Simulation summary

Within DD-PBE0 on HSE06 geometries, the (Ti_Hf–Lu_Hf) defect complex in monoclinic HfO2 in P21/c (charge +2, spin 3/2, about C1 symmetry, nucleus: O with 1 Ti at 1.83 Å, 1 Lu at 2.27 Å and 1 Hf at 2.32 Å, 2.55 Å from the atom with the most spin) (remark: the sign means little, as η is near 1) is found to have a CQ(¹⁷O) of 1.97 MHz.